Q: What does DFT-HSE06 give for SrLaZrTaO4N2 in No. 4?
A: The enthalpy of formation is -2.72 eV per atom.

Task: estimate the DFT-r2SCAN result for Pr23Ru7Tl4 in P63mc.
Answer: enthalpy of formation -0.28 eV per atom

Task: estimate the DFT-r2SCAN result for Mg2Ti3N5 in No. 166.
Answer: enthalpy of formation -1.65 eV per atom

Q: What does DFT-r2SCAN give for Al3AsS3 in Cm?
A: The enthalpy of formation is -1.04 eV per atom.

Q: What does DFT-r2SCAN give for AgBiP2Se6 in No. 146?
A: The enthalpy of formation is -0.25 eV per atom.

Task: estimate the r2SCAN+rVV10 result for antimony tritelluride in No. 62.
Answer: enthalpy of formation -0.11 eV per atom
In experiments on Sb2Te3 (rhombohedral, R-3m), the formation enthalpy is -56.5 kJ/mol (298 K).

Task: estimate the DFT-r2SCAN result for La2Ni2Te in No. 166.
Answer: enthalpy of formation -0.88 eV per atom

Task: estimate the r2SCAN+rVV10 result for (OF2)(PF5) in No. 4.
Answer: enthalpy of formation -1.89 eV per atom

Q: What does DFT-r2SCAN give for In2SnTe3 in Immm?
A: The enthalpy of formation is -0.34 eV per atom.

Q: What does DFT-r2SCAN give for La2Zn6Sn3 in No. 189?
A: The enthalpy of formation is -0.41 eV per atom.

Task: estimate the DFT-r2SCAN result for Hg11ZnS12 in No. 1.
Answer: enthalpy of formation -0.25 eV per atom

Q: What does DFT-r2SCAN give for PbCuOTe in P4/nmm?
A: The enthalpy of formation is -0.67 eV per atom.

Q: What does HSE06+D3 give for Ag2SnTeSe2 in Cmc21?
A: The enthalpy of formation is -0.20 eV per atom.

Q: What does r2SCAN+rVV10 give for NaLi2In3Se3S3 in I212121?
A: The enthalpy of formation is -1.04 eV per atom.

Q: What does DFT-r2SCAN give for LaSm2Th4N7 in P63/mmc?
A: The enthalpy of formation is -1.68 eV per atom.

Task: estimate the DFT-r2SCAN result for boron monoxide in No. 14.
Answer: enthalpy of formation -1.86 eV per atom